Calculations on GaBPAs (R3m) (-1.2% biaxial strain in the (0001) plane) with r2SCAN yield a mean atomic volume of 16.6 Å3/atom.
With N12, we obtain for monoclinic AsCF5N2OS2 (P2_1/c, no. 14) (remark: doubtful) a directionally averaged hole effective mass (harmonic mean) of 9.300 m_e.